First-principles data

crystal & system & theory & theoretical band gap [eV] & measured \\
\hline
hexagonal dinickel phosphide(10-10) & 5.0-Å-thick slab & PBEsol & 0.0 & bulk Ni2P (P-62m): band gap = 0 eV (metallic, no gap) \\